optB88-vdW gives ScSnSbTe4 in R3m, No. 160 a directionally averaged hole effective mass (harmonic mean) of 0.315 m0.
PBEsol predicts that Ta2MoAsP2 in Amm2, No. 38 has an average volume per atom of 16 Å³ per atom.
r2SCAN gives K2CdSiSe4 in I-4, No. 82 an average volume per atom of 30 Å³ per atom.
PBEsol predicts that Ti3Mn in Immm, No. 71 has an average volume per atom of 15 Å³ per atom.
WC predicts that ReFeB2 in Amm2 has a magnetization M of 0.4 Bohr magnetons per atom.
r2SCAN gives cadmium metastannate (CdSnO3) in C2/m, No. 12 a mean electronic dielectric constant ε∞ of 4.357 and an orientationally averaged refractive index in the long-wavelength limit of 2.087.
r2SCAN predicts that MgCdHg3S5 in R3m, No. 160 (-1.5% (10-10) biaxial strain) (remark: without LO-TO splitting) has a highest optical phonon frequency at Γ of 365 cm-1.
TM predicts that ScAlF6 in Fm-3m, No. 225 has an average volume per atom of 14 Å³ per atom.
HISS+SOC predicts that CdInAlTe4 in I-4 has an average volume per atom of 34 Å³ per atom.
PBEsol predicts that PtIn in P6_3/mmc, No. 194 has an electronic density of states near the Fermi level (within about 0.2 eV) of 0.331 states/eV per atom, a Fermi velocity averaged over the Fermi surface of 8.744 10⁵ m/s, an unscreened plasma energy averaged over polarisation directions of 6.628 eV, an intraband plasma frequency ωp (E ∥ ab) of 7.275 eV, a Drude plasma frequency for light polarized along c of 5.092 eV and a direction-averaged resistivity scaling figure of merit (ρ0λ) of 12.40 10⁻¹⁶ Ω m².
PET-OMat-S (machine-learned potential) gives Hg6S3Se2Te in R3m an average volume per atom of 30 Å³ per atom.
LDA gives D03 Cu3Al (uniaxial [111] strain of +1.5%) an electronic density of states near the Fermi level (within about 0.2 eV) of 0.267 states/eV per atom and a Fermi velocity averaged over the Fermi surface of 11.77 10⁵ m/s.